| Crystal | Space group | Case | Functional | Remark | Result |
|---|---|---|---|---|---|
| Hg2Zn5S6Se | No. 160 | (0001) biaxial strain, ε = -1.5% | GGA-PBE | - | strain energy E_s 3.721 meV atom⁻¹; average in-plane stress (σ_xx + σ_yy)/2 (tensile > 0) -1.714 GPa |
| MoSSe | No. 164 | - | PW91 | doubtful: it includes the strain energy of another functional's geometry | total-energy difference E − E(ordered P-6m2) -3.189 meV atom⁻¹ |